First-principles data

When a neutral interstitial H atom (H_i) in Pt7Ag in #225 (supercell of 32 atoms, under platinum-rich conditions) is calculated with r2SCAN+SOC, the defect formation energy is 0.56 eV. We ran r2SCAN+SOC on Mg2ZrIr3 in Cmmm and found that its energy of formation is -0.67 eV/atom. We ran PBEsol+SOC on a neutral H interstitial in HfTiGe2O8 in Imm2 (24-atom cell) (remark: doubtful) and found that its largest orbital moment on one atom, in size is 0.002 μB. When Cu3AsS4 in P-43m is calculated with LDA+SOC, the density of states within about 0.4 eV of the Fermi level is 0.396 states/eV per atom. We ran rMGGAC on the (110) surface of Li2CaBr4 in #12 (film thickness 8.1 Å) and found that its ionization energy is 7.50 eV. When Cd replacing Ag (Cd_Ag) in KAgSe in #129 (1 in every 8 substituted) is calculated with SOGGA, the substitution energy is 0.30 eV. When the (110) surface of TiTaWRu in #99 (film thickness 13.3 Å) is calculated with HSE06 hybrid DFT, the computed band gap is 0.00 eV. When PdIrTe3 in #36 is calculated with PET-OMat-S (machine-learned potential), the lowest optical phonon at the zone centre (negative if imaginary) is 49.45 cm⁻¹. When a (110)-cut slab of Cr4Al (thickness ≈ 9 Å, indexed as {310} in the underlying cubic cell) is calculated with HSE06 hybrid DFT, the computed band gap is 0.00 eV. We ran rVV10 on a 2D sheet of CdI2-type SiS2 (2-layer) and found that its cleavage energy is 0.38 J/m2. We ran optB88-vdW on BaCuCrTe3 in #11 and found that its net moment is 0.50 μB/atom. When the (110) surface of PdAu3In in #63 (film thickness 8.0 Å) is calculated with r2SCAN+SOC, the density of states within about 0.2 eV of the Fermi level is 0.360 states/eV per atom. We ran HSE06 hybrid DFT on the (010) surface of CsRbIn2O2 in #8 (film thickness 5.3 Å) (remark: doubtful: the cells may differ in a second way, such as a distortion that only some of them made, so their differences needn't come from the stated change) and found that its electron affinity is 1.90 eV. We ran DFT (PBEsol) on the (11-20) surface of K2PbSnAs2 in #156 (film thickness 10.5 Å) and found that its surface energy is 0.46 J/m2. When the (010) surface of NaO3 in Imm2 (8.1 Å film) is calculated with vdW-DF (remark: doubtful: it includes the strain energy of another functional's geometry), the surface energy is 0.70 J/m2. When the (101) surface of Y5PdIn4 in #123 (film thickness 10.3 Å) is calculated with HSEsol (remark: doubtful: it includes the strain energy of another functional's geometry), the surface energy is 1.25 J/m2. When a neutral interstitial B atom (B_i) in CrPd4Au4 in #139 (27-atom supercell, elemental reference states) is calculated with MACE-MPA-0 (machine-learned potential) (remark: not the ground state), the defect formation energy is -0.18 eV. We ran DFT (PBEsol) on ScZrPtPd in F-43m and found that its energy of formation is -0.92 eV/atom. We ran HSE06 hybrid DFT on the (11-20) surface of ScAuSi in #187 (film thickness 8.4 Å) (remark: doubtful: it includes the strain energy of another functional's geometry) and found that its surface energy is 1.64 J/m2. We ran DFT (PBEsol) on TaVAl6 in #123 and found that its bulk modulus is 134 GPa. When a neutral Co monovacancy (V_Co) (8-fold site) in Co5Si3 in #193 (supercell of 32 atoms, under cobalt-rich conditions) is calculated with r2SCAN meta-GGA (remark: doubtful), the defect formation energy is 0.21 eV. When La replacing Ti (La_Ti) in cubic Laves phase TiCo2 (1 in every 8 substituted) is calculated with AM05, the density of states within about 0.4 eV of the Fermi level is 1.369 states/eV per atom. We ran HSE06 hybrid DFT on the (010) surface of FrSeO2F in #11 (film thickness 13.2 Å) and found that its computed smallest direct gap is 5.149 eV. We ran HSE06 hybrid DFT on a neutral Au antisite on the Y site (Au_Y) in Y2Pt3AuAl4 in #115 (calculated in a cell of 30 atoms) and found that its density of states within about 0.4 eV of the Fermi level is 0.437 states/eV per atom. When YFeGe in #139 is calculated with r2SCAN meta-GGA, the density of states within about 0.2 eV of the Fermi level is 0.739 states/eV per atom, the spin polarisation near the Fermi level is -37.92 % and the largest spin moment on one atom is 2.073 μB. We ran r2SCAN+SOC on Ba replacing La (Ba_La) in La2Pt3Ga4Al in #115 (1 in every 8 substituted) and found that its density of states within about 0.4 eV of the Fermi level is 0.520 states/eV per atom. We ran TM on Pd6AgSb in P4/mmm and found that its density of states within about 0.4 eV of the Fermi level is 0.792 states/eV per atom. When MgAgZn in #187 is calculated with DFT (PBEsol), the density of states within about 0.4 eV of the Fermi level is 0.264 states/eV per atom. We ran PET-OMat-S (machine-learned potential) on RbK2TiCl6 in #148 and found that its bulk modulus is 16 GPa. We ran DFT (PBEsol) on W replacing Mo (W_Mo) (site 3 of 3) in a sheet of TaMo3ReS10 (1 in every 6 substituted) and found that its computed widest gap near the Fermi level is 0.716 eV and its computed gap between filled and empty levels is 0.716 eV. When a neutral As antisite on the Cu site (As_Cu) in BaCuAs in #194 (24-atom supercell, elemental reference states) is calculated with r2SCAN+SOC (remark: doubtful: it includes the strain energy of another functional's geometry), the defect formation energy is 0.01 eV. When Lu replacing Sc (Lu_Sc) (site 3 of 3) in Sc5AsTe5 in #12 (1 in every 20 substituted) is calculated with r2SCAN+SOC (remark: doubtful: it includes the strain energy of another functional's geometry), the substitution energy is -0.12 eV.